DFT results

We ran RPBE on r2SCAN geometries on one impact of a neutral 25 eV He atom on W(100) without adsorbates (normal incidence, impact line 1.63 Å from a top W atom and 1.06 Å from another W atom 1.5 Å below the top, slab at 0 K) (remark: not checked against measurements; a longer run might end differently; the slab is thin for this impact; one trajectory, not a mean) and found that its irreversible energy change: relaxed slab with the He and all ejecta at rest, over the untouched slab and the free projectile is 6.19 eV.